| crystal | symmetry | system | functional | remark | substitution energy E_sub [eV] |
|---|---|---|---|---|---|
| ordered W0.75Mo0.25SeTe | Pm | Cl_Te center (site 3 of 4), 1 out of 8 | r2SCAN+rVV10 | - | -0.8 |
| WSiC2 | R3m | B_Si center, 1 out of 7 | PBEsol | - | 1.2 |
| ordered HgS0.5Te0.5 | R3m | Sb_Te center, 1 out of 7 | PET-OMAD-S (machine-learned potential) | - | 0.8 |
| ordered In0.5GaAl0.5O3 | Cm | Co_Ga center (site 1 of 2), 1 out of 6 | PBE | doubtful: it includes the strain energy of another functional's geometry | 2.7 |
| CaCuP | P63/mmc | Au_Cu center, 1 out of 8 | PBEsol | - | 0.0 |
| YSc3AlN5 | Cm | Mn_Sc center (site 3 of 3), 1 out of 9 | PBEsol | doubtful | 3.6 |
| Hf3Zr2N5 | C2/m | Ta substituting for Zr, 1 in 6 | PBE | doubtful | 1.8 |
| GaAlO3 | R3c | Pb_Ga center, 1 out of 8 | PBE | - | 4.3 |
| ordered Ge0.0625Si0.9375 | Cm | Al_Si center (site 3 of 15), 1 out of 45 | PBE | doubtful: it includes the strain energy of another functional's geometry | 0.5 |
| ordered Ge0.5Si0.5C | P-4m2 | Bi_Ge center, 1 out of 8 | PBE | - | 4.4 |
| ordered In0.5Ga0.5As0.75Sb0.25 | R3m | Mg_In center (next to 4 As), 1 out of 8 | PET-OMat-S (machine-learned potential) | - | -0.3 |
| Cu3AsSe4 | I-42m | Sn_As center, 1 out of 4 | PET-MAD-S 1.6 (machine-learned potential) | - | -1.1 |
| In2AlAsSb2 | P3m1 | Sn_Al center, 1 out of 4 | LDA | doubtful: it includes the strain energy of another functional's geometry | 0.6 |
| GaAl2N3 | Cmc21 | S_N center (next to 2 Al and 2 Ga), 1 out of 18 | SCAN | doubtful: it includes the strain energy of another functional's geometry | 4.1 |
| Zr3Ag | P4/mmm | Pd_Ag center, doped at 1 in 8, biaxially strained by -1% in the (001) plane | PET-OMat-S (machine-learned potential) | - | -0.9 |
| germanium carbide | Cm | Sb_Ge center (site 5 of 5), 1 out of 15 | r2SCAN | - | 3.5 |
| ordered GaP0.5As0.5 | C2 | C_P center (site 3 of 3), 1 out of 9 | r2SCAN | doubtful: it includes the strain energy of another functional's geometry | 2.9 |
| ordered TiSi0.75Ge0.25 | Fmmm | Ni_Ge center, 1 out of 4 | PBEsol | - | -0.4 |
| cubic strontium titanium trioxide | Pm-3m | Ga_Ti center, 1 out of 8 | r2SCAN | - | 6.1 |
| 2H-SiC | P63mc | Ga substituting for Si, under -0.75% of biaxial strain in the (0001) plane, 1 in 18 | optB88-vdW | doubtful: it includes the strain energy of another functional's geometry | 2.5 |
| Sr2TiTaO6 | I4/m | Nb_Ta center, 1 out of 4 | PET-OMat-S (machine-learned potential) | - | 0.8 |
| Zr2TaC2N | I4/mmm | Ti substituting for Zr, 1 in 10 | PET-OMat-S (machine-learned potential) | - | 0.2 |
| Zr2TiSnN4Cl4 | Fmm2 | Hf substituting for Zr, 1 in 6 | vdW-DF-C09 | doubtful: it includes the strain energy of another functional's geometry | -0.1 |
| CoNi3Si8 | Pmmm | Zn substituting for Ni (site 2 of 2), 1 in 6 | PET-OMat-S (machine-learned potential) | - | 3.0 |
| indium digermanate | Fd-3m | Mg_In center, 1 out of 8 | PBE+D3(BJ) | doubtful: it includes the strain energy of another functional's geometry | -0.9 |
| alpha-trisilicon tetranitride | - | Ga_Si center (site 1 of 2), 1 out of 12 | PBE | - | 3.8 |
| ordered CdS0.25Se0.25Te0.5 | R3m | Al_Cd center (next to 3 Se and 1 Te), 1 out of 16 | r2SCAN | - | 0.6 |
| layered hexagonal scandium(III) nitride | - | C_N center, 1 out of 16 | r2SCAN+D3(BJ) | - | 4.6 |
| C15 LaNi2 | Fd-3m | Pt_Ni center, 1 out of 16 | r2SCAN | - | -1.5 |
| ordered W0.5Mo0.5Al5 | P312 | Zn_Al center (site 4 of 5), 1 out of 30 | PET-MAD-S 1.6 (machine-learned potential) | - | 0.6 |
| ScInAl2O6 | P-3m1 | Ge_Al center, 1 out of 6 | SevenNet-0+D3(BJ) (machine-learned potential) | - | 4.5 |
| FeNi4 | C2/m | Pt_Ni center, 1 out of 24 | r2SCAN | doubtful: it includes the strain energy of another functional's geometry | -0.3 |